Simulation summary

Calculations on the O-atom transfer IrH(PF3)3(g) + N2O(g) → IrH(O)(PF3)3(g) + N2(g) with ωB97X-D3(BJ) yield an activation entropy at 298 K and 1 bar (from separated reactants, singlet path) of -145.8 J/(mol K) and a zero-point contribution to the activation enthalpy (from separated reactants, singlet path) of -4.9 kJ/mol.